First-principles data

| Formula | Case | Functional | Remark | Result |
|---|---|---|---|---|
| pseudomorphic Hf/ML-MoS<sub>2</sub>, where ML denotes a single layer of MoS<sub>2</sub> | 3 monolayers | r²SCAN+rVV10 | - | work function 4.44 eV; shortest distance from the first layer to substrate S 2.53 Å; magnitude of the top layer's Hirshfeld spin moment per atom 0.70 μB; top layer's d-band centre relative to the Fermi level 1.77 eV |
| a-SiO<sub>2</sub> (4.1 OH/nm²) | reaction O-H* + Mo(NtBu)2(NMe2)2 → O-Mo(NtBu)(NHtBu)(NMe2)2* (Mo(NtBu)2(NMe2)2 = bis(tert-butylimido)bis(dimethylamido)molybdenum), 1.45 nm² cell, gas at 10 Pa | transition-state theory on optB88-vdW//r²SCAN+rVV10 | r2SCAN+rVV10 missed its lab check on sticking probabilities; a lower path may exist; one patch of a glass that a learned potential made; the adsorbed and transition states count from slightly different forms of the surface; the product can fall back, so it assumes a further step that takes 1 s; the reference surface relaxed to a lower form; the slab has a lower form; with estimated vibrations | log10 of the net rate per site in s⁻¹, ignoring competing reactions (150 °C) 1.2; log10 of the net rate per site in s⁻¹, ignoring competing reactions (250 °C) -2.2; log10 of the net rate per site in s⁻¹, ignoring competing reactions (350 °C) -5.2; log10 of the net rate per site in s⁻¹, ignoring competing reactions (450 °C) -7.4 |
| the reaction Al(CH3)I* → Al(CH3)* + I* on Al-terminated Al3Ta(110) | - | r²SCAN+rVV10//rev-vdW-DF2 | the same calculation in rev-vdW-DF2 missed its lab check; the saddle has no imaginary mode on a rigid slab; the top lies below the separated reactants or products | activation barrier from the adsorbed reactant 0.30 eV |
| Sb in place of one Cu atom 3.6 Å below the Cu(100) surface | - | RPBE on rescaled rev-vdW-DF2 geometries | the same calculation in rev-vdW-DF2 missed its lab check on pure metals | substitution energy (Sb taken from gaseous SbH3 minus 3/2 H2, Cu returned to solid Cu) -0.48 eV; segregation energy (from the like site 5.4 Å deep, negative if this site is favored) 0.03 eV |
| interstitial hydrogen in amorphous InGaZnO<sub>4</sub> | 168-atom sample no. 2 | HISS + transition-state theory with r²SCAN prefactors | a learned potential made the glass; the activation energy is too high, to judge by measurements | log10 of the defect's diffusivity in cm²/s (charge +1, at 100 °C) -17.2; log10 of the defect's diffusivity in cm²/s (charge +1, at 200 °C) -13.8; log10 of the defect's diffusivity in cm²/s (charge +1, at 300 °C) -11.7; log10 of the defect's diffusivity in cm²/s (charge +1, at 400 °C) -10.3 |
| MoOF<sub>4</sub> on the (110) surface of molybdenum precovered with 8.0 oxygen atoms per nm² | 1.12 nm² cell | RPBE//rev-vdW-DF2 | the same calculation in rev-vdW-DF2 missed its lab check on clean surfaces; the layer rearranges into a higher form than its reference, and a lower one may exist | adsorption energy (negative if bound) -0.45 eV |
| one Cu atom on suspended single-layer 1H-WS<sub>2</sub> containing one W vacancy | - | rev-vdW-DF2 on r²SCAN+rVV10 geometries | not checked against measurements; leaving the opening costs more | barrier to pass through the sheet from where it lands 0.07 eV |
| fluorine interstitial (F_i) in a-In-Ga-Zn-O with In:Ga:Zn = 10:1:1 | at a site where it rests at charge -1 as a fluoride ion, with F bonded to In at 2.26 Å, In at 2.31 Å, Fermi level at the conduction band minimum, against ½F2 | hybrid DFT (HSE06) | a learned potential made the glass; not checked against measurements; one site in one model | formation energy (charge -1) -3.44 eV |
| the gas-phase dissociative ionization e⁻ + SiF(OH) → Si(OH)⁺ + F + 2 e⁻ | - | r²SCAN-D4//ωB97X-D3(BJ) | not checked against measurements | thermochemical threshold energy at 0 K 13.23 eV |
| the aqueous cleavage of the Si-O bond of SiH2(OSiH3)-OSiH3 (a cluster model of hydrogen silsesquioxane) by HF2⁻ | 3 further explicit waters, etchant at 1 mol/L, associative path | ωB97M-V/SMD//B3LYP-D4 | this method missed its lab check; the change with temperature is unreliable | Gibbs energy barrier at 80 °C (largest rise from the reactants or any minimum reached first) 53.6 kJ/mol; log10 of the Eyring rate per bond in s⁻¹ (80 °C, 1 mol/L of etchant) 4.9 |
| reaction NbCl5(g) + 11/2 SiHCl3(g) + H2(g) → NbSi2(s) + 7/2 SiCl4(g) + 15/2 HCl(g) | - | rev-vdW-DF2 | this method missed its lab check, putting depositions too far uphill | electronic reaction energy 3.76 eV; reaction free energy with each gas at 1 bar (200 °C) 1.84 eV; reaction free energy with each gas at 1 bar (300 °C) 1.46 eV; reaction free energy with each gas at 1 bar (400 °C) 1.08 eV |
| otherwise H-terminated Si(001)-2×1 | band of the Si-Ge stretch of GeH3 bonded to Si (mixed with the motion of the slab's own bonds; 2 modes per cell) at the reacting site after the step Ge2H6(g) → GeH3* + GeH3* (at the two atoms of one dimer (bare Si and bare Si)), 2.4 nm² cell | DFT-PBEsol | the product may have lower forms; less sure, as it couples to atoms that were held | harmonic wavenumber (intensity-weighted mean) 402 cm-1 |
| amorphous 1:1:2 indium-gallium-zinc oxide | O atom (neighbours Ga at 1.89 Å (which has 4 O), Zn at 1.97 Å (4 O), Zn at 2.01 Å (4 O), Zn at 2.04 Å (4 O); 2.21 Å from the defect) at an O vacancy (charge +2; the missing O was bonded to 2 Ga and 1 Zn; nearest metals Ga at 1.7 Å, Zn at 1.9 Å, Ga at 1.9 Å, Zn at 3.3 Å and In at 3.3 Å) | LAK ΔSCF on r²SCAN geometries | not checked against measurements; a learned potential made the glass; the structure isn't a minimum in HSE06; includes a lasting rearrangement of the glass; without the cell's charged background, about 0.2 eV higher per unit of positive charge | core-level O 1s binding-energy shift (relative to its element's mean in the defect-free film) 0.96 eV |
| Cl at the fcc Ir Σ5 (210)[001] symmetric tilt GB | one solute atom per 0.83 nm² | RPBE | only its sign in r2SCAN was checked against measurements; the fracture surfaces are metastable | Rice-Wang change in the work of separation per solute atom (negative if embrittling) (solute at its most stable site on either fracture surface) -4.98 eV |
| (110) facet of CuCl | ligand transfer Cl* + CF3COOH → CF3COO* + HCl, which hands CF3COO to a top Cu atom (originally bonded to 3 Cl), 1.60 nm² cell | r²SCAN+rVV10 | this method missed its lab check on barriers; a higher saddle may lie on the way; no saddle was found; the ligand ends on another atom; the whole slab distorted, so it may not be the real surface | overall barrier (largest rise from any state to a later one, desorption included) 1.29 eV |
| Si_3≡C• defect near the interface of SiO<sub>2</sub> on the polar faces of 4H-SiC | 0.8 Å into the 4H-SiC from interface 2, the C face, (000-1), of 4H-SiC against SiO2, total charge 0, reaction: C-F + H2O → C-OH + HF | r²SCAN + harmonic transition-state theory | one path at one site in one model; an end point may not be fully relaxed; only H's modes are counted, with one too many at the saddle; no tunnelling; not checked against measurements | kinetic isotope effect on the reverse rate, hydrogen over deuterium (at 125 °C) 0.9; kinetic isotope effect on the reverse rate, hydrogen over deuterium (at 400 °C) 1.0 |
| Cu<sub>2</sub>O(100) with a bridging OH density of 5.6 nm⁻², as a model of the native oxide on Cu | MoCl5 adsorbed on a full inhibitor layer of bis(dimethylamino)dimethylsilane (bound by SiMe2(NMe2)2 + H* → SiC4H12N* + C2H7N; 1.4 per nm²), 1.43 nm² cell | rev-vdW-DF2//r²SCAN+rVV10 | not checked against measurements | molecular adsorption energy (negative if bound) -1.51 eV |
| MoCl<sub>5</sub> adsorbed on the clean MgO(100) surface | coverage 0.71 per nm², intact | r²SCAN+rVV10 | a bond of the surface opens | net Bader charge on the adsorbate -0.66 e; vacuum level shift on adsorption 1.35 eV; magnitude of the adsorbate's Hirshfeld spin moment 1.04 μB |
| a-Al<sub>2</sub>O<sub>3</sub> (7.2 OH/nm²) | reaction O-H* + WF6 → O-WF5* + HF at a full inhibitor layer of aniline (bound by aniline + OH* → C6H6N* + H2O; 4.5 per nm²), 1.11 nm² cell | rev-vdW-DF2//r²SCAN+rVV10 | not checked against measurements; a higher saddle may lie on the way; an unconfirmed saddle; one patch of a glass that a learned potential made; the slab has a lower form | transition-state energy (relative to the separated reactants) 2.47 eV; activation barrier (from the adsorbed state) 2.73 eV; shift of the transition-state energy by the inhibitor (inhibited less uninhibited surface, each at its best site) 2.94 eV |
| CH<sub>3</sub>CH<sub>2</sub>CH<sub>2</sub>CH/Pt(111) adsorption system | - | rev-vdW-DF2 | - | shortest bond from adsorbate C to surface Pt 2.06 Å; longest C-C bond length within the adsorbate 1.54 Å |
| unpassivated β-Si<sub>3</sub>N<sub>4</sub>(0001) | reaction SiMe3(NMe2) → SiMe3* + NMe2* (dissociative adsorption), 1.50 nm² cell | r²SCAN+rVV10 | - | length of the new Si-N bond in the product (shorter of two) 1.70 Å; length of the new Si-N bond in the product (longer of two) 1.79 Å |
| dissociation of [Ti(OH)<sub>2</sub>(H<sub>2</sub>O)<sub>4</sub>]⁺ into [Ti(OH)<sub>3</sub>(H<sub>2</sub>O)<sub>3</sub>] and H⁺ in aqueous solution | - | PBE0-D3(BJ)/SMD//B3LYP-D4 with no outer waters and a literature proton hydration energy | the same calculation in ωB97M-V/SMD missed its lab check; the method's mean absolute error on like measurements is 4.1 log units | pKa at 25 °C 9.9 |
| AlH<sub>2</sub>–N(CH<sub>3</sub>)<sub>2</sub> bond cleavage in adsorbed AlH<sub>2</sub>(N(CH<sub>3</sub>)<sub>2</sub>), leaving AlH<sub>2</sub>* and N(CH<sub>3</sub>)<sub>2</sub>*, on the Al/Ir-terminated (110) surface of IrAl | - | harmonic transition-state theory on r²SCAN+rVV10//rev-vdW-DF2 | the same calculation in rev-vdW-DF2 missed its lab check on barriers | log10 of the reaction probability per collision from the gas (300 °C) 0.0 |
| ZnO | C<sub>O</sub>, neutral, 2 unpaired electrons, 1e20 defects/cm³, averaged over directions | PBEsol (partly with r²SCAN force constants) + T-matrix and Boltzmann transport | the same calculation in r2SCAN missed its lab check; leaves out scattering by the defect's spin or reorientation; the change in the bonds probably reaches beyond the atoms calculated; from a small supercell, whose images affect the defect strongly | lattice thermal conductivity at 200 K 56.4 W/(m K); lattice thermal conductivity at 400 K 27.0 W/(m K); lattice thermal conductivity at 600 K 16.9 W/(m K) |